r2SCAN meta-GGA gives CNCl [Pmmn] a density of 1.62 g/cm^3, an E_hull (compound itself excluded from the hull) of 453 meV atom⁻¹ and a cohesive energy (E_coh) of 4.22 eV per atom.

r2SCAN meta-GGA predicts that Gd3IrAuIn [P3m1] has a density of 11.48 g/cm^3, a cohesive energy (E_coh) of 4.87 eV per atom and a DOS at the Fermi level of 0.48 per eV per atom.

DFT (PBE) gives NiWP [#189] a density of 12.17 g/cm^3, an E_hull (compound itself excluded from the hull) of 30 meV atom⁻¹, a cohesive energy (E_coh) of 5.90 eV per atom and a DOS at the Fermi level of 0.83 per eV per atom.

r2SCAN meta-GGA predicts that Sn₅GaMn₆Tm [#187] has a density of 7.99 g/cm^3, an E_hull (compound itself excluded from the hull) of 5 meV atom⁻¹ and a DOS at the Fermi level of 0.61 per eV per atom.

r²SCAN+rVV10 gives TaMnO₄ [#2] a density of 7.63 g/cm^3, an E_hull (compound itself excluded from the hull) of -8 meV atom⁻¹ and a cohesive energy (E_coh) of 6.59 eV per atom.

r2SCAN meta-GGA gives PbAuLa [#186] a density of 11.00 g/cm^3, an E_hull (compound itself excluded from the hull) of 39 meV atom⁻¹, a cohesive energy (E_coh) of 4.23 eV per atom and a DOS at the Fermi level of 0.06 per eV per atom.

r²SCAN+rVV10 gives BeP₂O₄F₄ [#199] a density of 1.80 g/cm^3, an E_hull (compound itself excluded from the hull) of -11 meV atom⁻¹ and a cohesive energy (E_coh) of 5.11 eV per atom.

r²SCAN+rVV10 gives AuBa₂N [#166] a density of 7.32 g/cm^3, an E_hull (compound itself excluded from the hull) of 30 meV atom⁻¹ and a cohesive energy (E_coh) of 3.96 eV per atom.

r²SCAN+U gives Ni₂TeO₆ [#136] a density of 6.22 g/cm^3, an E_hull (compound itself excluded from the hull) of 69 meV atom⁻¹ and a DOS at the Fermi level of 0.17 per eV per atom.

r2SCAN meta-GGA predicts that RbNbO₃ (rubidium niobate) [#87] has a density of 2.56 g/cm^3, an E_hull (compound itself excluded from the hull) of 162 meV atom⁻¹ and a cohesive energy (E_coh) of 5.71 eV per atom.

r²SCAN+rVV10 predicts that ScMn₃RbTe₅ [#4] has a density of 5.11 g/cm^3, an E_hull (compound itself excluded from the hull) of 57 meV atom⁻¹ and a cohesive energy (E_coh) of 3.68 eV per atom.

Experimentally, RhAs (cherepanovite, Pnma) has a density of 9.72 g/cm³. r²SCAN+rVV10 gives RhAs (rhodium monoarsenide) [#216] a density of 7.36 g/cm^3, a cohesive energy (E_coh) of 4.62 eV per atom and a DOS at the Fermi level of 0.543 per eV per atom.

r²SCAN+U gives VCuF₆ [#2] a density of 3.85 g/cm^3 and an E_hull (compound itself excluded from the hull) of 15 meV atom⁻¹.

r²SCAN+U predicts that TiNi₃Li₃O₈ [#12] has a density of 4.49 g/cm^3 and an E_hull (compound itself excluded from the hull) of 39 meV atom⁻¹.

DFT (PBE) gives ErIr2Si [Pnma] a density of 14.45 g/cm^3, an E_hull (compound itself excluded from the hull) of 116 meV atom⁻¹ and a DOS at the Fermi level of 0.54 per eV per atom.

r2SCAN meta-GGA predicts that HgPd₂Sc [#225] has a density of 10.97 g/cm^3, a cohesive energy (E_coh) of 3.86 eV per atom and a DOS at the Fermi level of 0.58 per eV per atom.

r2SCAN meta-GGA gives Rb₂SF₆ [#7] a density of 3.15 g/cm^3, an E_hull (compound itself excluded from the hull) of 34 meV atom⁻¹ and a cohesive energy (E_coh) of 3.34 eV per atom.

r²SCAN+U predicts that FrMnF6 [Pbca] has a density of 4.57 g/cm^3 and an E_hull (compound itself excluded from the hull) of 44 meV atom⁻¹.

In the lab, LiReO4 (P-1) shows a density of 4.81 g/cm³. r²SCAN+rVV10 predicts that LiReO₄ (lithium perrhenate) [#82] has a density of 3.36 g/cm^3, an E_hull (compound itself excluded from the hull) of 57 meV atom⁻¹ and a cohesive energy (E_coh) of 5.44 eV per atom.

r2SCAN meta-GGA gives CoTiH₄ [#63] a density of 4.74 g/cm^3, a cohesive energy (E_coh) of 3.27 eV per atom and a DOS at the Fermi level of 0.36 per eV per atom.

r2SCAN meta-GGA gives double perovskite IrNiLa₂O₆ a density of 8.35 g/cm^3, an E_hull (compound itself excluded from the hull) of -13 meV atom⁻¹, a cohesive energy (E_coh) of 6.07 eV per atom and a DOS at the Fermi level of 0.04 per eV per atom.

DFT (PBE) predicts that Mg₂BaLi₂Si₂ [#166] has a density of 2.70 g/cm^3, an E_hull (compound itself excluded from the hull) of -4 meV atom⁻¹, a cohesive energy (E_coh) of 2.78 eV per atom and a DOS at the Fermi level of 0.12 per eV per atom.

r²SCAN+rVV10 predicts that ZnCsAs [#187] has a density of 5.05 g/cm^3 and a cohesive energy (E_coh) of 2.42 eV per atom.

rev-vdW-DF2 gives ErKTe₂ [#166] a density of 5.56 g/cm^3.